Computed values

At the DFT-PBE level, strontium rhodium silicide (SrRhSi$_3$) [I4mm] (spin polarization neglected) shows a density of 4.97 g cm⁻³, an E$_{coh}$ of 4.80 eV per atom and a DOS(E$_F$) of 0.36 per eV per atom.
According to DFT (r2SCAN), thorium iridium germanide (ThIrGe) [Amm2] has a density of 12.68 g cm⁻³, an energy relative to the most stable decomposition products of 19 meV atom⁻¹, an E$_{coh}$ of 6.60 eV per atom and a DOS(E$_F$) of 0.81 per eV per atom.
According to r²SCAN+U, sodium zinc nickel fluoride (NaZnNiF$_6$) [P1] has a density of 4.05 g cm⁻³.
At the r²SCAN+rVV10 level, 3C-SiC [F-43m] shows a density of 3.23 g cm⁻³ and an E$_{coh}$ of 6.59 eV per atom. As measured, it has a density of 3.2 g/cm³ (3C, 300 K) and a cohesive energy of 1227 kJ/mol (β, 0 K, from formation enthalpies).